First-principles data

Formula & System & Method & Remark & Integrated IR absorption intensity per cell, polarised along the surface normal [km/mol] \\
\hline
α-cristobalite SiO2(101) surface with 4.9 single silanol groups per nm² & band of the symmetric Hf-O stretch of OH bonded to two Hf (mixed with the Hf-O stretch of O bonded to two Hf; one mode per cell) at the reacting site after the step Hf-O-H* + Hf(NMe2)4 → Hf-O-Hf(NMe2)3* + HNMe2 (earlier: HfCl4 binds at O-H and loses Cl as HCl, then H2O replaces the grafted group's Cl with OH, releasing HCl (three times)), 1.6 nm² cell & rev-vdW-DF2 & not checked against measurements; the product may have lower forms; less sure, as it couples to atoms that were held & 19 \\
uncovered (110) face of molybdenum & band of the up-and-down vibration of H bonded to three Mo (mixed with the in-plane vibration of H bonded to three Mo; one mode per cell) at the reacting site after the step NH2* → NH* + H* (earlier: NH2 is adsorbed alone), 1.1 nm² cell & r2SCAN+rVV10 & not checked against measurements; the product may have lower forms & 0.9 \\
clean InAs(110) & band of the Hf-Cl stretch of Cl bonded to Hf (the higher in wavenumber of 2 such; one mode per cell) at the reacting site after the step HfCl4 → HfCl3* + Cl*, 1.6 nm² cell & r2SCAN+rVV10 & not checked against measurements; noisy force constants; the product may have lower forms & 28 \\
a-Si3N4 surface (4.3 NH2 nm⁻², 4.3 NH nm⁻²) & band of the N-H stretch of NH bonded to two Si (one mode per cell) at the reacting site before the step N-H* + SiMe3(NMe2) → N-SiMe3* + HNMe2, 1.2 nm² cell & r2SCAN+rVV10 & not checked against measurements; one small patch, and a learned potential made the glass & 1.5 \\
a-InGaZnO4 with 6.9 surface OH sites per nm² & band of the bend of OH bonded to Ga and In (the higher in wavenumber of 2 such; one mode per cell) at the reacting site after the step O-H* + TiCl4 → O-TiCl3* + HCl, 1.2 nm² cell & rev-vdW-DF2 & not checked against measurements; one small patch, and a learned potential made the glass; the product may have lower forms & 0.1 \\
bare Al(111) & band of the Al-Cl stretch of Cl bonded to Al (one mode per cell) at the reacting site after the step MoCl4* → MoCl3* + Cl* (earlier: MoCl5 dissociates at its bond to Cl), 1.1 nm² cell & rev-vdW-DF2 & not checked against measurements; the product may have lower forms & 32 \\
hydroxylated monoclinic HfO2(-111) with terminal and bridging OH densities of 2.3 and 2.3 nm⁻² respectively & band of the skeletal bend at Mo bonded to Cl and four O (mixed with the skeletal bend at Hf bonded to seven O; one mode per cell) at the reacting site before the step O-H* + O-MoO2Cl* → (O)2MoO2* + HCl (earlier: MoO2Cl2 binds at O-H and loses Cl as HCl), 1.3 nm² cell & DFT (PBEsol) & not checked against measurements; other bonds also changed, which the equation doesn't show; less sure, as it couples to atoms that were held & 0.3 \\
uncovered (0001) face of ruthenium & band of the C-O stretch of CO bonded to W (the higher in wavenumber of 2 such; one mode per cell) at the reacting site after the step W(CO)6 → W(CO)5* + CO*, 1.0 nm² cell & DFT (PBEsol) & not checked against measurements; the product may have lower forms & 660 \\